Computed values

- hydrogen ion (H⁺) bonded to O at the 180° ferroelectric domain wall on (110) in tetragonal PbTiO3, coherently strained on SrTiO3, defect in the +1 charge state at (0.5, 0.5, 0) of the non-polar reference cell, areal defect density on the wall 1/91 Å⁻²: LDA on r2SCAN+rVV10 geometries (remark: not checked against measurements; uncorrected for its images' field, which can attract the wall; may not be converged with the cell's length) energy barrier for the domain wall to step through the defect in the easier direction 0.065 eV, harder-direction activation barrier for a domain-wall step across the defect 0.069 eV, maximum cumulative energy rise as the domain wall passes the defect, easier direction 0.544 eV, ΔE_barrier for the DW to pass the defect, overall, harder direction 0.544 eV
- wz-ZnO with V_O at the 180° DW on (11-20), (11-20) armchair IDB, defect in the 0 charge state, 116 Å² of wall per defect, wall constrained to stay flat while moving: r2SCAN on r2SCAN+rVV10 geometries (remark: not checked against measurements) energy barrier for the domain wall to step through the defect in the easier direction 0.941 eV, harder-direction activation barrier for a domain-wall step across the defect 0.941 eV, maximum cumulative energy rise as the domain wall passes the defect, easier direction 1.070 eV, ΔE_barrier for the DW to pass the defect, overall, harder direction 1.070 eV, domain-wall motion barrier without the defect, for the same wall area 0.966 eV
- substitutional N on the O site at the 180° domain wall lying in the (21-30) plane of wurtzite ZnO, IDB* structure, kink-kink separation 2.5 cells, kink-mediated wall motion using the existing kinks, defect charge state q = -1, areal density 1/(89 Å²) on the wall: r2SCAN+rVV10 (remark: not checked against measurements; uncorrected for its images' field, which can attract the wall) energy barrier for the domain wall to step through the defect in the easier direction 0.407 eV, harder-direction activation barrier for a domain-wall step across the defect 0.408 eV, maximum cumulative energy rise as the domain wall passes the defect, easier direction 0.624 eV, ΔE_barrier for the DW to pass the defect, overall, harder direction 0.647 eV
- Y-for-Hf substitution at the (010)-plane 180° ferroelectric domain wall in o-phase (Pca2_1) HfO2, same tetragonal pattern either side, aligned polar layers, biaxial strain of +1% across the polar axis, charge state -1, defect position (0, 0, 0) relative to the non-polar parent cell, one defect per 53 Å² of wall, wall stepping with oxygen held in its cation tetrahedron: r2SCAN on r2SCAN+rVV10 geometries (remark: not checked against measurements; uncorrected for its images' field, which can attract the wall) energy barrier for the domain wall to step through the defect in the easier direction 0.195 eV, harder-direction activation barrier for a domain-wall step across the defect 0.224 eV, maximum cumulative energy rise as the domain wall passes the defect, easier direction 0.399 eV, ΔE_barrier for the DW to pass the defect, overall, harder direction 0.414 eV
- O vacancy at the 180° domain wall on (010) in polar orthorhombic (Pca2₁) HfO2, with the tetragonal pattern kept and the polar layers in register, at +1% biaxial strain across the polar axis, charge 0, defect at (0.25, 0.75, 0.25) of the non-polar parent's cell, 3-fold O site, one defect per 53 Å² of wall, wall moving with oxygen staying in its cation tetrahedron: LDA on r2SCAN+rVV10 geometries (remark: not checked against measurements; may be far too low, as this method favours a form midway through the step) energy barrier for the domain wall to step through the defect in the easier direction 0.141 eV, harder-direction activation barrier for a domain-wall step across the defect 0.141 eV, domain-wall motion barrier without the defect, for the same wall area 0.255 eV
- O vacancy at the 180° domain wall on (010) in polar orthorhombic (Pca2₁) ZrO2, DW type: tetragonal pattern conserved with no polar-layer offset, charge: 0, defect position in nonpolar parent cell: (0.25, 0.25, 0.25), site: 4-fold O, DW area per defect: 54 Å², DW motion: O stays in its cation tetrahedron: PBEsol on r2SCAN+rVV10 geometries (remark: not checked against measurements) energy barrier for the domain wall to step through the defect in the easier direction 0.143 eV, harder-direction activation barrier for a domain-wall step across the defect 0.143 eV, maximum cumulative energy rise as the domain wall passes the defect, easier direction 0.200 eV, ΔE_barrier for the DW to pass the defect, overall, harder direction 0.201 eV, domain-wall motion barrier without the defect, for the same wall area 0.098 eV